Computed values

* hcp terbium [P6<sub>3</sub>/mmc]: revTPSS (remark: 4f moments left out) Tb spin magnetic moment m<sub>s</sub> 0.00 μ_B [experimental value: ordered moment = 9.5 μB (hcp, for Tb, neutron diffraction)]
* fluorite terbium dioxide, 4f electrons in the valence: PBE+U Tb spin magnetic moment m<sub>s</sub> 6.18 μ_B [experimental value: ordered moment = 6.25 μB (for Tb)]